r²SCAN+rVV10 predicts that the band of the bend of SiH bonded to three Si (2 modes per cell) at the reacting site after the step PH3(g) → PH2* + H* (at the two atoms of one dimer (bare Si and bare Si)) on (2×1) reconstruction of clean Si(001) (2.4 nm² cell) (remark: the product may have lower forms) has an intensity-weighted average harmonic wavenumber of 622 cm⁻¹ and a harmonic frequency of the deuterated isotopologue (D replacing H) of 458 cm⁻¹.

DFT-PBEsol predicts that the band of the bend of OH bonded to Si (mixed with the antisymmetric Si-O stretch of O bonded to two Si; the 2nd highest in wavenumber of 3 such; one mode per cell) at the reacting site before the step O-H* + O-SiMe2(NMe2)* → (O)2SiMe2* + HNMe2 (earlier: SiMe2(NMe2)2 binds at O-H and loses NMe2 as HNMe2) on OH-terminated amorphous SiO2 (4.1 OH nm⁻²) (1.5 nm² cell) (remark: such values missed their lab check in r2SCAN+rVV10; one small patch, and a learned potential made the glass) has a harmonic frequency of 1120 cm⁻¹.